Computed values

[r2SCAN, harmonic] La8Ge5S [I-4], element: S: RMS displacement of S along one axis at 298 K (r2SCAN) = 0.139 angstrom